First-principles data

When ordered In0.25Ga0.25Al0.5P (I-4) is calculated with r²SCAN, the lattice constant a is 5.573 Å and the c-axis lattice parameter is 11.15 Å. When BiCuO2 (P-1) is calculated with r²SCAN, the lattice constant a is 3.595 Å, the unit-cell parameter b is 5.982 Å and the c-axis lattice parameter is 6.795 Å. When Hf3AuCu2Zn3 (P-62m) is calculated with r²SCAN, the lattice constant a is 6.941 Å, the c-axis lattice parameter is 3.533 Å, the crystallographic density D_x is 11.89 g/cm3, the ⟨d_NN⟩ is 2.613 Å and the smallest interatomic separation is 2.533 Å. We ran r2SCAN+rVV10 on a substitutional lithium impurity at the antimony site in Sb2Se2Te (R-3m) (1 in 26) and found that its lattice constant a is 4.099 Å, its c-axis lattice parameter is 29.57 Å, its mean dopant-site bond length (CN = 6) is 3.014 Å and its relative variation of the volume per atom is -1.174 %. We ran PBEsol on P substituting for As (site 3 of 3) in La2Cu3AuAs4 (C222) (1 in 12) and found that its lattice constant a is 6.171 Å, its unit-cell parameter b is 6.209 Å, its c-axis lattice parameter is 9.659 Å, its mean dopant-site bond length (CN = 5) is 2.424 Å and its relative variation of the volume per atom is -0.771 %. When a substitutional copper impurity at the palladium site in PdZr2Hf (P4/mmm) (1 in 8) is calculated with r²SCAN, the lattice constant a is 3.257 Å, the c-axis lattice parameter is 7.700 Å, the mean dopant-site bond length (CN = 8) is 2.879 Å and the relative variation of the volume per atom is -0.193 %. We ran PBEsol on WZr3N6 (Cmc21) and found that its lattice constant a is 8.530 Å, its unit-cell parameter b is 10.83 Å and its c-axis lattice parameter is 5.293 Å. We ran r2SCAN+rVV10 on ReWS4 (Pmmn) and found that its lattice constant a is 3.153 Å, its unit-cell parameter b is 12.40 Å, its c-axis lattice parameter is 5.498 Å, its crystallographic density D_x is 7.696 g/cm3, its ⟨d_NN⟩ is 2.384 Å and its average layer-to-layer distance is 6.201 Å. We ran r²SCAN on a substitutional gold impurity at the palladium site in Cu3Au-type Cu3Pd (1 in 8) and found that its lattice constant a is 3.679 Å, its mean dopant-site bond length (CN = 12) is 2.623 Å and its relative variation of the volume per atom is 0.587 %. When Ba substituting for Sr (next to 16 In) in Sr2AuIn7 (Cmm2) (1 in 6) is calculated with PBEsol, the lattice constant a is 6.621 Å, the unit-cell parameter b is 6.623 Å, the c-axis lattice parameter is 12.35 Å, the mean dopant-site bond length (CN = 16) is 3.778 Å and the relative variation of the volume per atom is 0.662 %. We ran r²SCAN on a substitutional tin impurity at the phosphorus site (site 1 of 4) in ordered In0.75Ga0.25P0.5As0.5 (R3m) (1 in 12) and found that its lattice constant a is 4.181 Å, its c-axis lattice parameter is 82.56 Å, its mean dopant-site bond length (CN = 4) is 2.734 Å and its relative variation of the volume per atom is 1.377 %. When a substitutional lutetium impurity at the palladium site (site 1 of 2) in D022 Pd3Ta (1 in 27) is calculated with r²SCAN, the lattice constant a is 3.935 Å, the c-axis lattice parameter is 8.019 Å, the mean dopant-site bond length (CN = 12) is 2.864 Å and the relative variation of the volume per atom is 1.801 %. When AlCo2Mn (P4/mmm) is calculated with PBEsol, the lattice constant a is 3.958 Å and the c-axis lattice parameter is 2.842 Å. We ran r²SCAN on TiCs2Br5I (I4mm) and found that its lattice constant a is 7.813 Å and its c-axis lattice parameter is 10.89 Å. We ran HSE06 on Ag3In2GaSe6 (C2) and found that its lattice constant a is 8.648 Å, its unit-cell parameter b is 11.62 Å and its c-axis lattice parameter is 13.69 Å. When a substitutional tin impurity at the hafnium site (site 1 of 2) in Hf2CSe (R3m) (1 in 14) is calculated with r²SCAN, the lattice constant a is 3.427 Å, the c-axis lattice parameter is 19.08 Å, the mean dopant-site bond length (CN = 3) is 2.453 Å and the relative variation of the volume per atom is 2.272 %. When K2CdCl4 (C2/m) is calculated with r²SCAN, the lattice constant a is 12.94 Å, the unit-cell parameter b is 4.031 Å and the c-axis lattice parameter is 8.283 Å. When Ni9Si2Sb (P4/mmm) is calculated with r²SCAN, the lattice constant a is 3.556 Å and the c-axis lattice parameter is 10.55 Å. When a substitutional tin impurity at the niobium site in ScGeNbO6 (P42nm) (1 in 4) is calculated with r²SCAN, the lattice constant a is 4.659 Å, the c-axis lattice parameter is 9.166 Å, the mean dopant-site bond length (CN = 6) is 2.061 Å and the relative variation of the volume per atom is 0.598 %. We ran r²SCAN on a substitutional ruthenium impurity at the rhodium site in RhFeNb6 (Pm-3) (1 in 4) and found that its lattice constant a is 5.103 Å, its mean dopant-site bond length (CN = 12) is 2.850 Å and its relative variation of the volume per atom is -0.050 %. We ran r²SCAN on a substitutional tantalum impurity at the titanium site (site 1 of 7) in Nb3Ti13 (Amm2) (1 in 26) and found that its lattice constant a is 6.568 Å, its unit-cell parameter b is 8.879 Å, its c-axis lattice parameter is 9.570 Å, its mean dopant-site bond length (CN = 10) is 2.859 Å and its relative variation of the volume per atom is 0.078 %. We ran r²SCAN on a substitutional tin impurity at the antimony site (site 1 of 4) in ordered Ga0.625Al0.375As0.5Sb0.5 (Cm) (1 in 8) and found that its lattice constant a is 27.56 Å, its unit-cell parameter b is 4.173 Å, its c-axis lattice parameter is 7.209 Å, its mean dopant-site bond length (CN = 4) is 2.603 Å and its relative variation of the volume per atom is -0.069 %. We ran PBEsol on Sn2Hg3Ag4Se9 (P1) and found that its lattice constant a is 7.387 Å, its unit-cell parameter b is 7.399 Å and its c-axis lattice parameter is 10.45 Å. We ran r²SCAN on a substitutional titanium impurity at the platinum site (next to 6 Te) in mitrofanovite Pt3Te4 (1 in 12) and found that its lattice constant a is 3.994 Å, its c-axis lattice parameter is 38.06 Å, its mean dopant-site bond length (CN = 6) is 2.781 Å and its relative variation of the volume per atom is 2.215 %.